GaN(0001)-(2×2)-Ga_ad, clean surface, reaction N2H4(g) → NH2* + NH2* (dissociative adsorption; NH2 goes to the Ga rest atom and NH2 to the Ga adatom) at an adatom and the nearest rest atom (bare Ga and bare Ga), periodic surface cell, 1.05 nm²
functional: r2SCAN+rVV10
final-state N–Ga bond length (shorter of the two bonds formed): 1.85 Å
product N–Ga distance for the longer of the two bonds formed in the reaction: 1.95 Å

amorphous form of InGaZnO₄, O atom (bonded to 1 In and 2 Ga; 3.59 Å from the defect) at interstitial H (charge -1; as a hydroxyl; nearest metals In at 2.4 Å, Zn at 2.5 Å, Ga at 2.6 Å, Zn at 2.9 Å and In at 3.0 Å)
functional: LAK on r2SCAN geometries
remark: such values missed their lab check; a learned potential made the glass; the structure isn't a minimum in HSE06; it may ionize in a larger cell; metals trap two of the electrons, and in HSE06 such forms are almost never as stable as charge +1
C_Q(¹⁷O): 4.40 MHz